r²SCAN+rVV10 gives MnTe2S6 [C2/m] a magnetic moment of 0.00 Bohr magnetons per atom. r²SCAN predicts that Pd2IrTe4 [C2/m] has a Pd 4d partial density of states at the Fermi level per eV per Pd atom of 0.40, an Ir 5d partial density of states at the Fermi level per eV per Ir atom of 0.40, a Te 5s partial density of states at the Fermi level per eV per Te atom of 0.044 and a Te 5p partial density of states at the Fermi level per eV per Te atom of 0.48. r²SCAN gives Ti3Ru2Rh [P4/mmm] a ⟨V$_{Bader}$⟩(Ti) of 9.2 Å^3, a ⟨V$_{Bader}$⟩(Ru) of 19.8 Å^3 and a ⟨V$_{Bader}$⟩(Rh) of 19.7 Å^3. r²SCAN predicts that Ba$_{2}$AcIrO$_{6}$ [C2/m, No. 12] has a formation enthalpy of -2.47 eV/atom. HSE predicts that Cs$_{2}$IrOCl$_{5}$ [Cmcm, No. 63] has a calculated E$_{gap}$ of 2.84 eV. r²SCAN predicts that Ag$_{2}$HgSF$_{2}$ [Cmcm, No. 63] has a density-of-states mass of conduction electrons of 0.43 m_0, a N$_{c}$ at room temperature of 7.1e+18 cm⁻³, an energy separation to the next conduction band of 1.68 eV, a m$_{h}$ of 1.8 m_0, a m$_{h}$* (DOS) of 2.4 m_0 and a valence-band effective DOS at room temperature of 9.2e+19 cm⁻³. r²SCAN predicts that BiScNpO$_{6}$ [P$\bar{3}$1c, No. 163] has a Np spin moment magnitude (with SOC) of 0.94 μB and a total spin moment M$_{spin}$ with spin–orbit coupling (SOC) of 0.94 μB per formula unit. r²SCAN+U gives TlMnF$_{4}$·H$_{2}$O [C2/c, No. 15] a B/G of 2.51, a speed of longitudinal sound waves of 2.90 km/s, a transverse speed of sound of 1.48 km/s, a v$_{m}$ of 1.65 km/s, a Debye temperature (Θ$_{D}$) of 211 K and a minimal lattice thermal conductivity (k$_{min}$) of 0.60 W/m-K. r²SCAN gives Ca$_{2}$Ag$_{3}$F$_{7}$ [Cmc2$_{1}$, No. 36] a calculated E$_{g}$ (direct) of 1.96 eV. r²SCAN predicts that NbMnB$_{3}$ [Cmcm, No. 63] has a C11 of 454 GPa, a C12 of 115 GPa, a C13 of 144 GPa, a C22 of 550 GPa, a C23 of 100 GPa and a C33 of 607 GPa. r²SCAN gives Ca$_{2}$MnN$_{3}$ [P$\bar{1}$, No. 2] a B/G of 1.96, a speed of longitudinal sound waves of 6.99 km/s, a transverse speed of sound of 3.85 km/s, a v$_{m}$ of 4.29 km/s, a Debye temperature (Θ$_{D}$) of 538 K and a minimal lattice thermal conductivity (k$_{min}$) of 1.4 W/m-K. r²SCAN gives TiCoSn [Pnma] a Co spin moment magnitude (with SOC) of 1.36 μB. r²SCAN+rVV10 shifted to the HSE06 gap predicts that K$_{2}$CeBiS$_{4}$ [P2/m, No. 10] has a direct absorption onset at α = 1 μm⁻¹ of 2.97 eV, a calculated onset energy in excess of the band gap E$_{g}$ of 0.22 eV, a direct absorption onset at α = 10 μm⁻¹ of 5.18 eV, an optical absorption coefficient for vertical transitions at a wavelength of 589 nm of 0.00 per μm and an ideal solar cell efficiency for a 0.5 μm thick absorber with direct absorption only of 3.6 %. r²SCAN shifted to the HSE06 gap predicts that K$_{2}$SrPbO$_{4}$ [P2/m, No. 10] has a static refractive index n(0) of 1.94, a high-frequency dielectric constant ε$_{∞}$ of 3.78, an optical constant n at 589 nm of 2.04, a Δn(λ → ∞) of 0.122, a Δn at 589 nm of 0.144 and a direct absorption onset at α = 1 μm⁻¹ of 2.66 eV. r²SCAN+rVV10 gives BaY$_{2}$Te$_{4}$ [Pnma, No. 62] a bulk modulus K of 44 GPa. r²SCAN gives YCo9Al2 [P4/mbm] a magnetisation μ$_{0M}$ of 1.08 T and a DOS spin polarization at E$_{F}$ of -66 %. r²SCAN gives Mg4RhPtIn2 [P-6m2] a V/N of 19.4 Å3/atom. r²SCAN+U+rVV10 gives MgFe$_{2}$Cl$_{8}$ [C2/m, No. 12] a mean net atomic charge of Mg from Bader analysis of 1.74 e, a mean net atomic charge of Fe from Bader analysis of 1.60 e and a mean net atomic charge of Cl from Bader analysis of -0.62 e. r²SCAN predicts that Ba$_{4}$FeOs$_{2}$O$_{12}$ [R$\bar{3}$m, No. 166] has a magnetic moment of 0.11 Bohr magnetons per atom. r²SCAN gives PrRh3B2 [P6/mmm, no. 191] an ε′(633 nm) of -3.6 and an optical dielectric constant (imaginary part, 633 nm) of 17. r²SCAN+U+rVV10 shifted to the HSE06 gap predicts that TlCdVBr$_{6}$ [C2, No. 5] has a calculated onset energy in excess of the band gap E$_{g}$ of 0.12 eV, a direct absorption onset at α = 10 μm⁻¹ of 3.54 eV, an optical absorption coefficient for vertical transitions at a wavelength of 589 nm of 0.00 per μm and an ideal solar cell efficiency for a 0.5 μm thick absorber with direct absorption only of 16.0 %. r²SCAN+rVV10 shifted to the HSE06 gap predicts that Cs$_{2}$MnAuSe$_{4}$ [Amm2, No. 38] has a calculated onset energy in excess of the band gap E$_{g}$ of 0.55 eV, a direct absorption onset at α = 10 μm⁻¹ of 2.58 eV, an optical absorption coefficient for vertical transitions at a wavelength of 589 nm of 0.21 per μm and an ideal solar cell efficiency for a 0.5 μm thick absorber with direct absorption only of 14.0 %. r²SCAN gives Ti$_{4}$CoRh [P4/mmm, No. 123] a logarithmic volume derivative of the magnetic moment of 2.38 and an inverse volume compressibility of 155 GPa. r²SCAN predicts that Cu4(PO4)3 [P-1] has a density-of-states mass of conduction electrons of 13 m_0, a N$_{c}$ at room temperature of 1.1e+21 cm⁻³, an energy offset of the next same-spin conduction band of 0.00 eV, a m$_{h}$ of 22 m_0, a m$_{h}$* (DOS) of 12 m_0 and a valence-band effective DOS at room temperature of 1e+21 cm⁻³. r²SCAN predicts that ordered Ba$_{0.5}$Sr$_{0.5}$Sn$_{3}$ [P$\bar{6}$m2, No. 187] has a 5p orbital population per Ba atom (occupied states) of 6.0, an occupied Ba 5p band center relative to the Fermi level of -14.05 eV, a 5s orbital population per Sn atom (occupied states) of 1.7, an occupied Sn 5s band center relative to the Fermi level of -6.90 eV, a 5p orbital population per Sn atom (occupied states) of 2.8 and an occupied Sn 5p band center relative to the Fermi level of -2.80 eV. r²SCAN gives MgHf2Zr6 [P-6m2] an unscreened Drude plasma frequency ħω_p of 3.23 eV, a smallest eigenvalue of the unscreened plasma frequency tensor of 1.78 eV, a first (lowest) plasmon energy of 15.97 eV, a plasmonic figure of merit −ε′/ε″ at 633 nm of 0.24, a solar absorptance α$_{s}$ (opaque) of 38 % and a visible light transmission (VLT) through a 10 nm film of 23 %. r²SCAN predicts that ScAg$_{2}$Au [I$\bar{4}$m2, No. 119] has an ω$_{p}$ of 4.86 eV, a √⟨v_F²⟩ of 6.11 ×10⁵ m/s, an electrical resistivity times electron MFP of 13.7 ×10⁻¹⁶ Ω m², a lowest free-carrier plasma energy of 3.93 eV, a maximum plasma energy ħω_p of 5.27 eV and a product of bulk resistivity and mean free path (ρ$_{0λ}$) along the optimal axis of 12.0 ×10⁻¹⁶ Ω m². r²SCAN gives Lu$_{2}$Sc$_{3}$S$_{6}$ [C2/m, No. 12] a mean net atomic charge of Lu from Bader analysis of 1.85 e, a mean net atomic charge of Sc from Bader analysis of 1.71 e and a mean net atomic charge of S from Bader analysis of -1.47 e. r²SCAN gives Sn(SeO$_{3}$)$_{2}$ [P2$_{1}$/c, No. 14] a hole effective mass at 10 degrees from the crystallographic a direction of 2.6 m_0, a hole effective mass along the b axis of 3.1 m_0 and a hole effective mass at 10° from the normal to the ab plane of 5.3 m_0. r²SCAN predicts that Sr2InGa [P4/mmm] has a V/N of 31.5 Å3/atom. r²SCAN gives HfRhP [Pnma, No. 62] a bulk modulus K of 219 GPa. r²SCAN+rVV10 predicts that Rb$_{2}$Ag$_{2}$NpS$_{4}$ [C2/m, No. 12] has a conduction-band effective mass of 8.10 m_0.